Calculated properties

We ran DFT-r2SCAN on NbV3Ir4 (I4/mmm) and found that its ρ is 14.74 g cm⁻³, its average nearest-neighbor distance is 2.701 Å, its a-axis lattice constant is 5.548 Å, its length of lattice vector c is 7.425 Å, its average distance between Nb and its 12 nearest neighbours is 2.725 Å and its average distance between V and its 12 nearest neighbours is 2.725 Å. We ran DFT-r2SCAN on VCr7Fe (Fmm2) and found that its ρ is 7.544 g cm⁻³, its average nearest-neighbor distance is 2.435 Å, its a-axis lattice constant is 2.855 Å, its lattice parameter b is 12.04 Å, its length of lattice vector c is 12.05 Å and its average distance between Cr and its 8 nearest neighbours is 2.460 Å. When BaSr2Bi2 (P-3m1) is calculated with DFT-PBEsol, the ρ is 5.904 g cm⁻³, the average nearest-neighbor distance is 3.437 Å, the a-axis lattice constant is 5.713 Å, the average distance between Sr and its 11 nearest neighbours is 3.834 Å and the average distance between Ba and its 11 nearest neighbours is 3.824 Å. When BiSb2Au3F18 (Immm) is calculated with DFT-PBEsol, the ρ is 4.639 g cm⁻³, the average nearest-neighbor distance is 1.985 Å, the a-axis lattice constant is 6.017 Å, the lattice parameter b is 8.604 Å, the length of lattice vector c is 19.16 Å and the average distance between Sb and its 6 nearest neighbours is 1.920 Å. We ran DFT-r2SCAN on In3Ga3Al2P2As6 (C2) and found that its ρ is 4.821 g cm⁻³, its average nearest-neighbor distance is 2.467 Å, its a-axis lattice constant is 8.180 Å, its lattice parameter b is 23.01 Å, its length of lattice vector c is 5.777 Å and its β (conventional cell) is 134.8 °. When BaSrUNiO6 (F-43m) is calculated with DFT-PBEsol, the ρ is 7.494 g cm⁻³, the average nearest-neighbor distance is 2.200 Å, the a-axis lattice constant is 8.181 Å, the average distance between Ba and its 12 nearest neighbours is 2.892 Å and the average distance between Sr and its 12 nearest neighbours is 2.892 Å. We ran DFT-r2SCAN on Ba2Ag2Zn4GaPb (C2) and found that its ρ is 7.127 g cm⁻³, its average nearest-neighbor distance is 2.812 Å, its a-axis lattice constant is 6.721 Å, its lattice parameter b is 10.54 Å, its length of lattice vector c is 6.770 Å and its β (conventional cell) is 90.56 °. We ran DFT-PBEsol on SrAgSbSe3 (P2_1/m) and found that its ρ is 5.980 g cm⁻³, its average nearest-neighbor distance is 2.788 Å, its a-axis lattice constant is 8.348 Å, its lattice parameter b is 4.145 Å, its length of lattice vector c is 9.149 Å and its β (conventional cell) is 103.5 °. We ran DFT-r2SCAN on ZnYInGeN4 (C2) and found that its ρ is 5.884 g cm⁻³, its average nearest-neighbor distance is 1.990 Å, its average distance between Y and its 4 nearest neighbours is 2.227 Å and its average distance between In and its 4 nearest neighbours is 2.151 Å. We ran DFT-r2SCAN on Sc6As4SeS (C2) and found that its ρ is 4.683 g cm⁻³, its average nearest-neighbor distance is 2.690 Å, its a-axis lattice constant is 6.668 Å, its lattice parameter b is 11.53 Å, its length of lattice vector c is 6.661 Å and its β (conventional cell) is 109.5 °. We ran DFT-r2SCAN on Ta2VN3 (R32) and found that its ρ is 12.47 g cm⁻³, its average nearest-neighbor distance is 2.166 Å, its a-axis lattice constant is 4.992 Å, its length of lattice vector c is 8.415 Å, its average distance between Ta and its 6 nearest neighbours is 2.175 Å and its average distance between V and its 6 nearest neighbours is 2.179 Å. We ran HSE06+D3 on Bi2SSeTe (P21/m) and found that its ρ is 7.174 g cm⁻³, its average nearest-neighbor distance is 2.825 Å, its a-axis lattice constant is 7.207 Å, its lattice parameter b is 4.168 Å, its length of lattice vector c is 10.47 Å and its β (conventional cell) is 104.9 °. We ran DFT-HSE06 on Ba3CaTeSe3 (Amm2) and found that its ρ is 4.769 g cm⁻³, its average nearest-neighbor distance is 3.212 Å, its a-axis lattice constant is 4.630 Å, its lattice parameter b is 13.23 Å, its length of lattice vector c is 9.281 Å and its average distance between Se and its 6 nearest neighbours is 3.269 Å. We ran DFT-r2SCAN on NaLiTaNbTe4 (C2/m) and found that its ρ is 7.026 g cm⁻³, its average nearest-neighbor distance is 2.862 Å, its a-axis lattice constant is 31.48 Å, its lattice parameter b is 3.799 Å, its length of lattice vector c is 6.579 Å and its β (conventional cell) is 102.0 °. We ran DFT-r2SCAN on Hf2NbIr9 (P-3m1) and found that its ρ is 19.92 g cm⁻³, its average nearest-neighbor distance is 2.758 Å, its a-axis lattice constant is 5.553 Å, its length of lattice vector c is 6.803 Å, its average distance between Nb and its 12 nearest neighbours is 2.764 Å and its average distance between Hf and its 12 nearest neighbours is 2.783 Å. When TiNb3Mo5 (Imm2) is calculated with DFT-r2SCAN, the ρ is 9.062 g cm⁻³, the average nearest-neighbor distance is 2.730 Å, the a-axis lattice constant is 3.194 Å, the lattice parameter b is 9.624 Å, the length of lattice vector c is 9.612 Å and the average distance between Nb and its 14 nearest neighbours is 2.977 Å. When Y2P2TeSe (P-1) is calculated with DFT-PBEsol, the ρ is 5.664 g cm⁻³, the average nearest-neighbor distance is 2.710 Å, the a-axis lattice constant is 5.450 Å, the lattice parameter b is 5.456 Å, the length of lattice vector c is 9.508 Å and the average distance between Se and its 5 nearest neighbours is 2.982 Å. When ordered CoSi0.5Ge0.5 (Cm) is calculated with DFT-r2SCAN, the ρ is 7.436 g cm⁻³, the average nearest-neighbor distance is 2.337 Å, the a-axis lattice constant is 11.18 Å, the lattice parameter b is 3.680 Å, the length of lattice vector c is 4.831 Å and the β (conventional cell) is 100.8 °. We ran DFT-r2SCAN on HfZr3Ir4Sn4 (Pm) and found that its ρ is 11.99 g cm⁻³, its average nearest-neighbor distance is 2.729 Å, its a-axis lattice constant is 6.973 Å, its lattice parameter b is 4.279 Å, its length of lattice vector c is 7.871 Å and its β (conventional cell) is 90.15 °. We ran DFT-r2SCAN on Ni4SnGeS8 (F-43m) and found that its ρ is 4.640 g cm⁻³, its average nearest-neighbor distance is 2.348 Å, its a-axis lattice constant is 9.923 Å, its average distance between Ge and its 4 nearest neighbours is 2.379 Å and its average distance between Sn and its 4 nearest neighbours is 2.450 Å. When HgAl2Te2Se2 (P1) is calculated with DFT-r2SCAN, the ρ is 5.349 g cm⁻³, the average nearest-neighbor distance is 2.517 Å, the a-axis lattice constant is 5.993 Å, the lattice parameter b is 6.075 Å, the length of lattice vector c is 7.015 Å and the average distance between Al and its 4 nearest neighbours is 2.520 Å. When LaScV2O8 (I-4m2) is calculated with DFT-HSE06, the ρ is 4.264 g cm⁻³, the average nearest-neighbor distance is 1.806 Å, the a-axis lattice constant is 7.162 Å, the length of lattice vector c is 6.283 Å, the average distance between La and its 8 nearest neighbours is 2.445 Å and the average distance between Sc and its 8 nearest neighbours is 2.316 Å. We ran DFT-r2SCAN on V4Co2Ni3 (Fmm2) and found that its ρ is 8.014 g cm⁻³, its average nearest-neighbor distance is 2.449 Å, its a-axis lattice constant is 3.441 Å, its lattice parameter b is 10.86 Å, its length of lattice vector c is 11.04 Å and its average distance between Co and its 12 nearest neighbours is 2.494 Å. We ran DFT-PBEsol on MnPt4Fe2Co3 (P2/m) and found that its ρ is 14.42 g cm⁻³, its average nearest-neighbor distance is 2.596 Å, its a-axis lattice constant is 5.870 Å, its lattice parameter b is 3.700 Å, its length of lattice vector c is 5.959 Å and its β (conventional cell) is 90.70 °. We ran DFT-PBEsol on Ba2IrCuS6 (I4/m) and found that its ρ is 5.475 g cm⁻³, its average nearest-neighbor distance is 2.432 Å, its a-axis lattice constant is 5.976 Å, its length of lattice vector c is 12.28 Å and its average distance from S to the nearest atom is 2.250 Å. When Ca4Ir2PdPtN4 (Fmmm) is calculated with DFT-r2SCAN, the ρ is 7.435 g cm⁻³, the average nearest-neighbor distance is 2.110 Å, the a-axis lattice constant is 7.428 Å, the lattice parameter b is 7.621 Å, the length of lattice vector c is 14.24 Å and the average distance between Pt and its 2 nearest neighbours is 1.897 Å. When RuPt5 (Amm2) is calculated with DFT-r2SCAN, the ρ is 19.76 g cm⁻³, the average nearest-neighbor distance is 2.708 Å, the a-axis lattice constant is 4.629 Å, the lattice parameter b is 2.735 Å, the length of lattice vector c is 14.29 Å and the average distance between Pt and its 12 nearest neighbours is 2.777 Å. When Ba2Ru2AsP (Imma) is calculated with DFT-r2SCAN, the ρ is 5.689 g cm⁻³, the average nearest-neighbor distance is 2.675 Å, the a-axis lattice constant is 5.834 Å, the lattice parameter b is 5.845 Å, the length of lattice vector c is 19.95 Å and the average distance between P and its 4 nearest neighbours is 2.325 Å. When ScAl5As5Se (P1) is calculated with DFT-PBEsol, the ρ is 4.715 g cm⁻³, the average nearest-neighbor distance is 2.593 Å, the a-axis lattice constant is 6.484 Å, the lattice parameter b is 6.490 Å, the length of lattice vector c is 6.492 Å and the average distance between Sc and its 6 nearest neighbours is 2.721 Å. We ran DFT-r2SCAN on Ba4Mo2SO7 (C2/m) and found that its ρ is 6.235 g cm⁻³, its average nearest-neighbor distance is 2.239 Å, its a-axis lattice constant is 5.897 Å, its lattice parameter b is 13.63 Å, its length of lattice vector c is 5.884 Å and its β (conventional cell) is 94.47 °. We ran DFT-PBEsol on Cu5Co2PtNi6 (Cm) and found that its ρ is 10.47 g cm⁻³, its average nearest-neighbor distance is 2.446 Å, its a-axis lattice constant is 20.78 Å, its lattice parameter b is 2.534 Å, its length of lattice vector c is 5.949 Å and its β (conventional cell) is 95.42 °. We ran DFT-PBEsol on Rb2KNaCu2As2 (Pm) and found that its ρ is 3.844 g cm⁻³, its average nearest-neighbor distance is 2.822 Å, its a-axis lattice constant is 6.279 Å, its lattice parameter b is 5.739 Å, its length of lattice vector c is 6.325 Å and its β (conventional cell) is 104.9 °.